Computed values

amorphous SiO2 with 4.1×10¹⁴ OH/cm², Mo(CO)6 adsorbed on a full inhibitor layer of trimethoxy(propyl)silane (bound by Si(nPr)(OMe)3 + H* → SiC5H13O2* + CH4O; 2.8 per nm²), less one molecule per cell,, supercell area of 1.45 nm² by transition-state theory on r²SCAN+rVV10 (remark: not checked against measurements; one patch of a glass that a learned potential made; the slab has a lower form; with estimated vibrations) → Arrhenius desorption activation energy of the intact molecule at 250 °C 0.62 eV, log10 of the desorption prefactor of the molecularly adsorbed species in s⁻¹ at 250 °C 16.4, common logarithm of k_des in s⁻¹ for the molecularly adsorbed species leaving intact at 150 °C 9.0, common logarithm of k_des in s⁻¹ for the molecularly adsorbed species leaving intact at 250 °C 10.4, common logarithm of k_des in s⁻¹ for the molecularly adsorbed species leaving intact at 350 °C 11.4
a-Si3N4 with 4.3 NH2/nm² and 4.3 NH/nm², tris(tert-butoxy)(hydroxy)silane adsorbed, supercell area of 1.16 nm² by transition-state theory on optB88-vdW//r²SCAN+rVV10 (remark: not checked against measurements; crowded by its periodic images; one patch of a glass that a learned potential made; the slab has a lower form) → Arrhenius desorption activation energy of the intact molecule at 250 °C 1.60 eV, common logarithm of k_des in s⁻¹ for the molecularly adsorbed species leaving intact at 150 °C 0.6, common logarithm of k_des in s⁻¹ for the molecularly adsorbed species leaving intact at 250 °C 4.2, common logarithm of k_des in s⁻¹ for the molecularly adsorbed species leaving intact at 350 °C 6.7, common logarithm of k_des in s⁻¹ for the molecularly adsorbed species leaving intact at 450 °C 8.4
Si(100)-(2×1) with one Si–NH2 and one Si–H per dimer and all Si–NH2 sites along the same edge of the row, aniline adsorbed, supercell area of 1.18 nm² by transition-state theory on ωB97M-V//r²SCAN+rVV10 (remark: not checked against measurements) → Arrhenius desorption activation energy of the intact molecule at 250 °C 0.57 eV, common logarithm of k_des in s⁻¹ for the molecularly adsorbed species leaving intact at 150 °C 10.0, common logarithm of k_des in s⁻¹ for the molecularly adsorbed species leaving intact at 250 °C 11.4, common logarithm of k_des in s⁻¹ for the molecularly adsorbed species leaving intact at 350 °C 12.2, common logarithm of k_des in s⁻¹ for the molecularly adsorbed species leaving intact at 450 °C 12.8
bare C54-TiSi2(001), MoF6 adsorbed, 1.57 nm² cell by transition-state theory on optB88-vdW//r²SCAN+rVV10 (remark: not checked against measurements; a lower, reacted state exists; includes a rearrangement of the surface; the adsorbed molecule has a nearly broken bond; the slab has a lower form) → Arrhenius desorption activation energy of the intact molecule at 250 °C 4.06 eV, common logarithm of k_des in s⁻¹ for the molecularly adsorbed species leaving intact at 150 °C -30.4, common logarithm of k_des in s⁻¹ for the molecularly adsorbed species leaving intact at 250 °C -21.2, common logarithm of k_des in s⁻¹ for the molecularly adsorbed species leaving intact at 350 °C -14.9, common logarithm of k_des in s⁻¹ for the molecularly adsorbed species leaving intact at 450 °C -10.4
amorphous TiO2 with 4.1×10¹⁴ OH/cm², TiCl4 adsorbed on a full inhibitor layer of bis(dimethylamino)dimethylsilane (bound by SiMe2(NMe2)2 + H* → SiC4H12N* + C2H7N; 2.0 per nm²), supercell area of 1.46 nm² by transition-state theory on HSE06-D3(BJ)//r²SCAN+rVV10 (remark: not checked against measurements; one patch of a glass that a learned potential made; with estimated vibrations) → Arrhenius desorption activation energy of the intact molecule at 250 °C 0.65 eV, common logarithm of k_des in s⁻¹ for the molecularly adsorbed species leaving intact at 150 °C 8.4, common logarithm of k_des in s⁻¹ for the molecularly adsorbed species leaving intact at 250 °C 9.9, common logarithm of k_des in s⁻¹ for the molecularly adsorbed species leaving intact at 350 °C 10.9
bare W(110) slab, bis(tert-butylimido)bis(dimethylamido)molybdenum adsorbed on a full inhibitor layer of trimethoxy(propyl)silane (bound by Si(nPr)(OMe)3 → SiC5H13O2* + CH2O* + ½ H2; 2.0 per nm²), less one molecule per cell,, supercell area of 1.48 nm² by transition-state theory on rev-vdW-DF2//r²SCAN+rVV10 (remark: not checked against measurements; the reference layer relaxed to a lower form; with estimated vibrations) → Arrhenius desorption activation energy of the intact molecule at 250 °C 1.44 eV, common logarithm of k_des in s⁻¹ for the molecularly adsorbed species leaving intact at 150 °C 6.4, common logarithm of k_des in s⁻¹ for the molecularly adsorbed species leaving intact at 250 °C 9.7, common logarithm of k_des in s⁻¹ for the molecularly adsorbed species leaving intact at 350 °C 11.9
bare Cu(111) slab, RuO4 adsorbed on a full inhibitor layer of methanesulfonic acid (bound by MeSO3H → CH3SO3* + ½ H2; 5.4 per nm²), less one molecule per cell,, supercell area of 1.48 nm² by transition-state theory on r²SCAN+rVV10 (remark: not checked against measurements; the inhibitors move aside, over an unknown barrier; the reference layer relaxed to a lower form; with estimated vibrations) → Arrhenius desorption activation energy of the intact molecule at 250 °C 2.02 eV, log10 of the desorption prefactor of the molecularly adsorbed species in s⁻¹ at 250 °C 17.0, common logarithm of k_des in s⁻¹ for the molecularly adsorbed species leaving intact at 150 °C -7.1, common logarithm of k_des in s⁻¹ for the molecularly adsorbed species leaving intact at 250 °C -2.5, common logarithm of k_des in s⁻¹ for the molecularly adsorbed species leaving intact at 350 °C 0.7
amorphous Ta2O5 with 4.7×10¹⁴ OH/cm², butanethiol adsorbed, supercell area of 1.27 nm² by transition-state theory on ωB97M-V//r²SCAN+rVV10 (remark: not checked against measurements; one patch of a glass that a learned potential made; the slab has a lower form) → Arrhenius desorption activation energy of the intact molecule at 250 °C 1.19 eV, common logarithm of k_des in s⁻¹ for the molecularly adsorbed species leaving intact at 150 °C 4.0, common logarithm of k_des in s⁻¹ for the molecularly adsorbed species leaving intact at 250 °C 6.7, common logarithm of k_des in s⁻¹ for the molecularly adsorbed species leaving intact at 350 °C 8.5, common logarithm of k_des in s⁻¹ for the molecularly adsorbed species leaving intact at 450 °C 9.8
amorphous HfO2 with 6.7×10¹⁴ OH/cm², H2O adsorbed on a full inhibitor layer of benzenethiol (bound by PhSH + OH* → C6H5S* + H2O; 4.2 per nm²), supercell area of 1.19 nm² by transition-state theory on ωB97M-V//r²SCAN+rVV10 (remark: r2SCAN+rVV10 missed its lab check on layers' densities and losses; one patch of a glass that a learned potential made) → Arrhenius desorption activation energy of the intact molecule at 250 °C 1.04 eV, common logarithm of k_des in s⁻¹ for the molecularly adsorbed species leaving intact at 150 °C 4.2, common logarithm of k_des in s⁻¹ for the molecularly adsorbed species leaving intact at 250 °C 6.5, common logarithm of k_des in s⁻¹ for the molecularly adsorbed species leaving intact at 350 °C 8.1, common logarithm of k_des in s⁻¹ for the molecularly adsorbed species leaving intact at 450 °C 9.3
Cu2O(100) with a bridging OH density of 5.6 nm⁻², as a model of the native oxide on Cu, MoCl5 adsorbed, supercell area of 1.43 nm² by transition-state theory on HSE06-D3(BJ)//r²SCAN+rVV10 (remark: not checked against measurements; an electron probably moves on adsorption; includes a rearrangement of the surface; its electronic state is in doubt) → Arrhenius desorption activation energy of the intact molecule at 250 °C 2.50 eV, common logarithm of k_des in s⁻¹ for the molecularly adsorbed species leaving intact at 150 °C -12.2, common logarithm of k_des in s⁻¹ for the molecularly adsorbed species leaving intact at 250 °C -6.5, common logarithm of k_des in s⁻¹ for the molecularly adsorbed species leaving intact at 350 °C -2.7, common logarithm of k_des in s⁻¹ for the molecularly adsorbed species leaving intact at 450 °C 0.1
bare Mo(110), MoCl5 adsorbed on a full inhibitor layer of p-toluidine (bound by toluidine → C7H8N* + ½ H2; 2.0 per nm²), 1.54 nm² cell by transition-state theory on rev-vdW-DF2//r²SCAN+rVV10 (remark: not checked against measurements; the adsorbed precursor is ionized, so this holds only at about one per cell; with estimated vibrations) → Arrhenius desorption activation energy of the intact molecule at 400 °C 2.42 eV, common logarithm of k_des in s⁻¹ for the molecularly adsorbed species leaving intact at 250 °C -6.5, common logarithm of k_des in s⁻¹ for the molecularly adsorbed species leaving intact at 400 °C -1.3, common logarithm of k_des in s⁻¹ for the molecularly adsorbed species leaving intact at 550 °C 2.0
(3 NH2 + 1 NH3) per 4 top Al atoms on AlN(0001), tetrakis(dimethylamido)molybdenum adsorbed, supercell area of 1.00 nm² by transition-state theory on rev-vdW-DF2//r²SCAN+rVV10 (remark: not checked against measurements; the polar slab has an unscreened field) → Arrhenius desorption activation energy of the intact molecule at 250 °C 0.47 eV, common logarithm of k_des in s⁻¹ for the molecularly adsorbed species leaving intact at 150 °C 11.8, common logarithm of k_des in s⁻¹ for the molecularly adsorbed species leaving intact at 250 °C 12.9
bare Co(0001) slab, bis(cyclopentadienyl)dihydridomolybdenum adsorbed, supercell area of 0.84 nm² by transition-state theory on optB88-vdW//r²SCAN+rVV10 (remark: not checked against measurements; crowded by its periodic images; the adsorbed molecule has a nearly broken bond) → Arrhenius desorption activation energy of the intact molecule at 250 °C 2.10 eV, common logarithm of k_des in s⁻¹ for the molecularly adsorbed species leaving intact at 150 °C -7.2, common logarithm of k_des in s⁻¹ for the molecularly adsorbed species leaving intact at 250 °C -2.4, common logarithm of k_des in s⁻¹ for the molecularly adsorbed species leaving intact at 350 °C 0.9, common logarithm of k_des in s⁻¹ for the molecularly adsorbed species leaving intact at 450 °C 3.1
Al2O3 (amorphous, bare surface), aniline adsorbed, supercell area of 1.11 nm² by transition-state theory on rev-vdW-DF2//r²SCAN+rVV10 (remark: this method missed its lab check on desorption; one patch of a glass that a learned potential made) → Arrhenius desorption activation energy of the intact molecule at 250 °C 1.49 eV, common logarithm of k_des in s⁻¹ for the molecularly adsorbed species leaving intact at 150 °C 0.3, common logarithm of k_des in s⁻¹ for the molecularly adsorbed species leaving intact at 250 °C 3.7, common logarithm of k_des in s⁻¹ for the molecularly adsorbed species leaving intact at 350 °C 6.0, common logarithm of k_des in s⁻¹ for the molecularly adsorbed species leaving intact at 450 °C 7.6
bare Ru(0001) slab, tricarbonyl(1,3-cyclohexadiene)ruthenium adsorbed on a full inhibitor layer of aniline (bound by aniline → C6H6N* + ½ H2; 1.9 per nm²), supercell area of 1.57 nm² by transition-state theory on optB88-vdW//r²SCAN+rVV10 (remark: not checked against measurements; with estimated vibrations) → Arrhenius desorption activation energy of the intact molecule at 250 °C 0.85 eV, common logarithm of k_des in s⁻¹ for the molecularly adsorbed species leaving intact at 150 °C 7.9, common logarithm of k_des in s⁻¹ for the molecularly adsorbed species leaving intact at 250 °C 9.9, common logarithm of k_des in s⁻¹ for the molecularly adsorbed species leaving intact at 350 °C 11.2
amorphous MoO3 with 4.1 OH per nm² (a model of molybdenum's native oxide), MoOF4 adsorbed, 1.46 nm² cell by transition-state theory on r²SCAN+rVV10 (remark: not checked against measurements; one patch of a glass that a learned potential made) → Arrhenius desorption activation energy of the intact molecule at 250 °C 0.96 eV, log10 of the desorption prefactor of the molecularly adsorbed species in s⁻¹ at 250 °C 16.9, common logarithm of k_des in s⁻¹ for the molecularly adsorbed species leaving intact at 150 °C 5.4, common logarithm of k_des in s⁻¹ for the molecularly adsorbed species leaving intact at 250 °C 7.7, common logarithm of k_des in s⁻¹ for the molecularly adsorbed species leaving intact at 350 °C 9.1, common logarithm of k_des in s⁻¹ for the molecularly adsorbed species leaving intact at 450 °C 10.2